Within SevenNet-0 (machine-learned potential), BaHfO2 (space group R3m) is found to have a heat of formation of -2.4 eV/atom.
Within GW (G0W0 from LDA), 4H-SnSe2 is found to have a calculated E_g (direct) of 0.844 eV. In experiments on SnSe2 (CdI2 type (C6), P-3m1), the smallest direct gap is 1.62 eV (direct transition, optical absorption).
Within MACE-MPA-0 (machine-learned potential), Mg2GaIn3O8 (space group #166) is found to have a C44 of 53.10 GPa, a Poisson's ratio ν_H in the Hill approximation of 0.307, a polycrystalline longitudinal sound velocity of 6.122 km s⁻¹, a transverse acoustic velocity v_T in polycrystalline form of 3.231 km s⁻¹ and a Debye temperature from elastic constants of 462.5 K.
CoAl2 (space group Cmmm) was studied in GGA-PBE, where its minimum optical phonon frequency ω_min at the Γ point (imaginary modes negative) equals -101.7 1/cm.
A sheet of WMoO6 (+2% uniaxial strain in its plane, at right angles to a shortest lattice vector, other dimensions held) was studied in PET-OMAD-S (machine-learned potential), where its energy difference ΔE with respect to the unstrained lattice equals 2.941 meV/atom and its σ_2D (uniaxial, tensile positive) equals 2.300 N/m.
Within DFT-LDA, SrMg2 (space group P63/mmc) is found to have a mass density of 2.595 g cm⁻³, a mean distance to the closest neighbouring atom of 3.270 Å, a length of lattice vector a of 6.341 Å, a lattice constant c of 10.01 Å and a Sr-site bond length averaged over the 16 nearest neighbours of 3.718 Å. In the lab, it shows a = 6.439, c = 10.494 Å (MgZn2 type (C14)).
W2S3Se (space group #164) (-1.2% (0001) biaxial strain) was studied in PBE+D3(BJ), where its length of lattice vector a equals 3.146 Å, its lattice constant c equals 24.72 Å, its mass density equals 8.509 g cm⁻³, its mean distance to the closest neighbouring atom equals 2.422 Å, its min. Se–1NN distance equals 2.519 Å and its maximum distance from Se to its first-shell neighbors equals 2.519 Å.
CdZrCSe (space group P3m1) (-2% uniaxial strain along [0001]) was studied in GGA-PBE, where its cell volume per atom equals 23 Å^3/atom.
TiCrN2 (space group #164) (-0.5% (0001) biaxial strain) was studied in GGA-PBEsol, where its length of lattice vector a equals 2.940 Å, its lattice constant c equals 14.15 Å, its mass density equals 6.013 g cm⁻³, its mean distance to the closest neighbouring atom equals 2.054 Å, its min. Ti–1NN distance equals 2.079 Å and its maximum distance from Ti to its first-shell neighbors equals 2.096 Å.
Within MACE-MPA-0 (machine-learned potential), Ca2CuSbO4 (space group P4/mmm) (at 15 GPa) is found to have a cell volume per atom of 12 Å^3/atom.
Within GGA-PBE, InGaO3 (space group #155) (-0.75% (10-10) biaxial strain) is found to have a lattice constant c of 14.02 Å, a mass density of 6.687 g cm⁻³, a mean distance to the closest neighbouring atom of 2.046 Å, a min. O–1NN distance of 1.991 Å, a maximum distance from O to its first-shell neighbors of 2.113 Å and a strain perpendicular to the (10-10) plane of 0.672 %.
Y2GaN3 (space group Cm) was studied in PET-OMAD-S (machine-learned potential), where its shear modulus (VRH average) equals 39.06 GPa, its Young's modulus E in the Hill approximation equals 106.5 GPa, its Poisson's ratio ν_H in the Hill approximation equals 0.363, its polycrystalline longitudinal sound velocity equals 5.825 km s⁻¹, its transverse acoustic velocity v_T in polycrystalline form equals 2.703 km s⁻¹ and its Debye temperature from elastic constants equals 367.6 K.